r²SCAN predicts that rhombohedral Sc4C2F in R-3m, No. 166 has a mean Bader charge on scandium atoms of 1.42 e, a mean Bader charge on carbon atoms of -2.30 e and a mean Bader charge on fluorine atoms of -0.93 e.